Computed values

We ran r²SCAN on substitutional Al at the Ni site of the Σ5 (210)[001] symmetric tilt grain boundary in CsCl-type NiAl (antisite at the lowest-energy site, one per 0.73 nm²) and found that its distance from the Al antisite atom to the nearest Ni atom is 2.37 angstrom, its minimum Al-Al interatomic distance measured from the antisite atom is 2.58 angstrom and its V_Voronoi of the Al antisite atom is 13.2 Å³.